Calculations on an O vacancy near the interface of nitrided SiO2 on 4H-SiC(11-20) (within a-SiO2, 3.4 Å beyond interface 1, first shell of 2 Si) with hybrid DFT (HSE06) (remark: one site in one model; one charge is only metastable; this method missed its lab check) yield a (+2/0) charge transition level above the VBM of 4H-SiC of -0.36 eV, a +2/0 transition level below the CBM of 4H-SiC of 3.49 eV, a +2/0 trap level above the valence band edge of amorphous SiO2 of 2.19 eV, a conduction band minimum of amorphous SiO2 minus the (+2/0) charge transition level of 5.28 eV, a (+1/0) charge transition level above the VBM of 4H-SiC of -0.91 eV and a +1/0 transition level below the CBM of 4H-SiC of 4.04 eV.